Computed values

CrNi7 (space group P4/mmm, No. 123)
functional: DFT-PBEsol
net magnetic moment: 0.0 μB/atom

RuCoNiCu2Al5 (space group Amm2, No. 38), under uniaxial strain of -1.2% in the [001] direction
functional: rMS-RPBEl
net magnetic moment: 0.0 μB/atom

SrBiFeSnO6 (space group R3, No. 146), same cell size and shape as SrBiFeTiO6
functional: TASK
net magnetic moment: 0.5 μB/atom

Zn3PrBi2 (space group P-3m1, No. 164), under biaxial strain of +1.2% in the (0001) plane
functional: SOGGA
net magnetic moment: 0.4 μB/atom

LaFeO3 (space group Imma, No. 74), under biaxial strain of -1.6% in the (001) plane
functional: DFT-PBEsol
net magnetic moment: 0.6 μB/atom
experiment: unstrained LaFeO3 (orthorhombic perovskite, Pnma): saturation moment per atom 0.0088 μB (single crystal, in a saturating field, weak ferromagnetic moment of canted antiferromagnet)

FeCu2Au (space group R-3m)
functional: optPBE-vdW
net magnetic moment: 0.7 μB/atom

FeNi5Al (space group P4/mmm, No. 123)
functional: DFT-r2SCAN
remark: not the ground state
net magnetic moment: 0.1 μB/atom

Li3UO4 (space group Cmmm, No. 65)
functional: DFT-HSE06
net magnetic moment: 0.1 μB/atom